We ran r²SCAN on the (11-20) surface plane of ScInAl2N4 (P3m1, no. 156) (t_film = 8.3 Å) and found that its γ_surf is 1.5 J/m2.
We ran r²SCAN on V6Cr5In (Immm, no. 71) and found that its DOS within ~0.4 eV of EF is 0.860 states/eV per atom.
When a S_Te center (next to 4 Ba and 2 La) in BaLaTe2 (P4/mmm, no. 123) (1 of 16 replaced) is calculated with HSE, the substitutional energy is -0.5 eV.
We ran HSE on a Li_Cu center (4-fold site) in Sr2AgCu3As4 (C222, no. 21) (1 of 9 replaced) and found that its DOS within ~0.4 eV of EF is 0.245 states/eV per atom.
We ran GGA-PBEsol on NP-LaPdSn and found that its DOS within ~0.4 eV of EF is 0.702 states/eV per atom, its Voigt–Reuss–Hill shear modulus is 29.12 GPa, its aggregate Young's modulus Y (VRH) is 78.60 GPa, its Poisson's ratio from the Hill-averaged bulk and shear moduli is 0.349, its isotropic aggregate VP is 3.842 km s⁻¹ and its polycrystalline transverse sound velocity is 1.848 km s⁻¹.
We ran LDA on Ti2NSb (P63/mmc) and found that its DOS within ~0.2 eV of EF is 0.507 states/eV per atom.
When a Li_Ti center (12-fold site) in Ti5Se4 (I4/m, no. 87) (4% Li-doped) is calculated with r²SCAN, the DOS within ~0.4 eV of EF is 0.723 states/eV per atom.
When a neutral V_Ga center (site 2 of 3) in Ga5Al3AsSb7 (Pmm2, no. 25) (32-atom supercell) is calculated with HSE, the calculated widest gap in the density of states around EF is 0.582 eV and the calculated energy gap between occupied and unoccupied states is 0.000 eV.
When the (110) surface plane of WNi2Cu (P4/mmm, no. 123) (t_film = 7.5 Å) is calculated with r2SCAN+rVV10 (remark: doubtful: it includes the strain energy of another functional's geometry), the γ_surf is 3.0 J/m2.
When a (010) film of MgLa2IrO6 (about 8 Å thick, with Se for the outermost O) is calculated with HSE, the DOS within ~0.2 eV of EF is 0.099 states/eV per atom, the spin polarization near EF is 100 % and the maximum site-projected spin moment is 0.223 μB.
When a neutral V_C center (site 3 of 6) in Hf3ZrC3N (Cm, no. 8) (48-atom supercell, elemental reference states) is calculated with r2SCAN+SOC (remark: doubtful: it includes the strain energy of another functional's geometry), the ΔEf is 2.1 eV.
When a neutral Y_In center (site 2 of 2) in CsYIn2Cl6 (R3, no. 146) (30-atom supercell) is calculated with GGA-PBEsol, the calculated widest gap in the density of states around EF is 2.338 eV and the calculated energy gap between occupied and unoccupied states is 0.118 eV.
We ran GGA-PBEsol on a Si_Sb center in PdPtSb2 (P-3m1, no. 164) (1 of 18 replaced) and found that its substitutional energy is -0.4 eV.
We ran HSE06+D3 on a 2D form of LaFAt2 (R3m, no. 160) (2 ML) and found that its energy of cleavage is 0.2 J/m2.
We ran GGA-PBEsol on substitutional vanadium on the Nb site in Ti4Nb4Rh (I4/mmm, no. 139) (1 of 12 replaced) and found that its substitutional energy is 0.1 eV.
When K2Rb3AuO2Te (Pmm2) is calculated with PBEsol+D3(BJ), the directional harmonic mean hole mass ⟨1/mh*⟩⁻¹ is 1.692 m₀ and the mixing enthalpy with respect to P4/mmm K5AuO2Te and P4/mmm Rb5AuO2Te is 7.655 meV per atom.
When a (100) film of RbCaSb (about 11 Å thick, with Mg for the outermost Ca) is calculated with r²SCAN, the VBM depth below vacuum is 3.8 eV.
We ran PBEsol+DMFT on a (010) slab of LiFePb2O6 (film thickness ~8 Å, plane indexed on the ordered lattice) (remark: not the ground state) and found that its largest persistent d-electron local moment in the paramagnet is 3.860 μB and its max. d-shell μ_inst is 3.986 μB.
When the (11-20) surface of RbKCd2As2 (P-3m1) (11.3 Å film) is calculated with HSE, the γ_surf is 0.4 J/m2.
We ran HSE on a neutral Cs interstitial in CsFeMo2O8 (P-3) (36-atom cell, from the pure elements) (remark: not the ground state; doubtful: it includes the strain energy of another functional's geometry) and found that its ΔEf is -0.8 eV.
We ran HSE on a Ba_Cs center in CsCaHF2 (P4/mmm, no. 123) (1 of 8 replaced) (remark: doubtful) and found that its total spin magnetic moment of the cell is 0.250 μB and its maximum site-projected spin moment is 0.015 μB.
We ran r²SCAN on a neutral V_Fe center (4-fold site) in Fe6SiGe2 (P31m, no. 157) (27-atom supercell) (remark: doubtful: the result may have an error that comes from the set-up or the analysis) and found that its average outward relaxation of the first-neighbor shell around the defect is -0.201 Å.
When a neutral La_Na center (site 2 of 2) in Na2LaBiTe4 (P2/m, no. 10) (32-atom supercell, elemental reference states) is calculated with r2SCAN+D4 (remark: doubtful), the ΔEf is -0.4 eV.
When the (001) surface plane of AgSbS2 (P2/c, no. 13) (t_film = 16.2 Å) is calculated with GGA-PBEsol, the electron affinity χ is 4.5 eV.